First-principles data

Calculations on Al3Li (Pm-3m) (0.2 at.% excess Al) with RPBE + dilute-defect thermodynamics (remark: the same calculation in r2SCAN missed its lab check on diffusion in compounds; a lower path may exist) yield a Q_eff (E_f + Em) for diffusion via Li vacancies at 300 °C of 1.66 eV.